Computed values

formula & case & functional & result \\
\hline
wurtzite ZnO with Cd on 41.7% of the cation sites & stress-free, one quasi-random Zn28Cd20O48 cell & r2SCAN+rVV10 & effective coordination number of Zn 4.0; mean bond length of Zn 1.977 Å; effective coordination number of Cd 4.0; mean bond length of Cd 2.178 Å; effective coordination number of O 3.7; mean bond length of O 2.036 Å \\
Be-doped layered hexagonal ZnO (16.7% of cation sites, layers held flat) & stress-free, Zn40Be8O48 SQS supercell, one configuration & r2SCAN+rVV10 & effective coordination number of Zn 4.0; mean bond length of Zn 1.984 Å; effective coordination number of Be 3.0; mean bond length of Be 1.618 Å; effective coordination number of O 3.1; mean bond length of O 1.852 Å \\
wurtzite ZnO alloyed with Cd at 25% of the cation sites & stress-free, Zn36Cd12O48 SQS supercell, one configuration & r2SCAN+rVV10 & effective coordination number of Zn 4.0; mean bond length of Zn 1.972 Å; effective coordination number of Cd 4.0; mean bond length of Cd 2.177 Å; effective coordination number of O 3.8; mean bond length of O 2.004 Å \\
Mg-doped layered hexagonal ZnO (50% of cation sites, layers held flat) & stress-free, Zn24Mg24O48 SQS supercell, one configuration & r2SCAN+rVV10 & effective coordination number of Zn 4.7; mean bond length of Zn 2.041 Å; effective coordination number of Mg 4.8; mean bond length of Mg 2.031 Å; effective coordination number of O 4.8; mean bond length of O 2.036 Å \\
monoclinic P21/c ZrO2 co-doped with Zn (3.12%) and Mo (3.12%) on the cation sublattice & stress-free, Zr30ZnMoO64 SQS supercell, one configuration & r2SCAN+rVV10 & effective coordination number of Zn 5.6; mean bond length of Zn 2.131 Å; effective coordination number of Zr 6.7; mean bond length of Zr 2.139 Å; effective coordination number of Mo 5.9; mean bond length of Mo 1.956 Å \\
wurtzite ZnO with Se on 4.17% of the anion sites & stress-free, Zn48O46Se2 cell & r2SCAN+rVV10 & effective coordination number of Zn 3.9; mean bond length of Zn 1.975 Å; effective coordination number of O 4.0; mean bond length of O 1.972 Å; effective coordination number of Se 4.3; mean bond length of Se 2.390 Å \\
layered hexagonal (held flat) ZnO with Sc on 4.17% of the cation sites and compensating vacancies on 2.08% of the cation sites & stress-free, one quasi-random Zn45Sc2O48 cell & r2SCAN+rVV10 & effective coordination number of Zn 4.4; mean bond length of Zn 2.023 Å; effective coordination number of Sc 4.7; mean bond length of Sc 2.036 Å; effective coordination number of O 4.3; mean bond length of O 2.024 Å \\
wurtzite ZnO with Y on 8.33% of the cation sites and compensating vacancies on 4.17% of the cation sites & stress-free, one quasi-random Zn42Y4O48 cell & r2SCAN+rVV10 & effective coordination number of Zn 4.0; mean bond length of Zn 1.969 Å; effective coordination number of Y 4.6; mean bond length of Y 2.211 Å; effective coordination number of O 3.8; mean bond length of O 1.981 Å \\